Calculated properties

LuGaYN3 (space group Imm2), at 9 GPa / HSE06@PBE / computed smallest direct gap: 2.902 eV
rhombohedral InScN2 (space group R-3m), uniaxially strained by -3% along [0001] / HSE03 / computed smallest direct gap: 3.615 eV